1. amorphous In-Zn oxide (In:Zn = 2:1), O atom (bonded to 3 In and 1 Zn; 3.56 Å from the defect) at an O vacancy (charge +2; the missing O was bonded to 4 In; nearest metals In at 2.4 Å, In at 2.4 Å, In at 2.7 Å, In at 2.9 Å and Zn at 3.6 Å): r2SCAN (remark: such values missed their lab check; a learned potential made the glass) C_Q(¹⁷O) 3.00 MHz, asymmetry parameter η of the electric field gradient tensor 0.27